{"formula": "Nb5Ga2Sb", "sg": "I4/mcm", "xc": "r2SCAN", "heat of formation [eV/atom]": -0.4}
{"formula": "LiNaNH", "sg": "Pnma, no. 62", "xc": "r2SCAN", "⟨V_Bader⟩(Na) [Å³]": 10.1, "⟨V_Bader⟩(Li) [Å³]": 3.5, "⟨V_Bader⟩(N) [Å³]": 26.9, "⟨V_Bader⟩(H) [Å³]": 4.9}